First-principles data

Compound, Space group, Case, Functional, Result
Ti2ZrHfGe4Si4, C2, +1.2% uniaxial deformation along [100], DFT (PBEsol), lattice parameter a 8.946 Å; b 8.549 Å; unit-cell edge length c 4.985 Å; crystallographic density Dx 6.693 g cm⁻³; average nearest-neighbour interatomic distance 2.644 Å; shortest Hf–X distance (X in the first shell) 2.662 Å
InNbP2I2, P2/m, at 4.5 GPa, PBE+D3(BJ), lattice parameter a 5.832 Å; b 3.648 Å; unit-cell edge length c 6.743 Å; crystallographic density Dx 6.185 g cm⁻³; average nearest-neighbour interatomic distance 2.583 Å; shortest Nb–X distance (X in the first shell) 2.426 Å
WSrBa2O6, R-3, -, DFT (PBEsol), lattice parameter a 6.108 Å; unit-cell edge length c 14.49 Å; crystallographic density Dx 6.833 g cm⁻³; average nearest-neighbour interatomic distance 2.127 Å
In4PAs2Sb, Cm, under biaxial strain of -0.75% in the (001) plane, DFT (PBEsol), lattice parameter a 14.27 Å; b 4.299 Å; unit-cell edge length c 7.554 Å; crystallographic density Dx 5.536 g cm⁻³; average nearest-neighbour interatomic distance 2.603 Å; shortest Sb–X distance (X in the first shell) 2.746 Å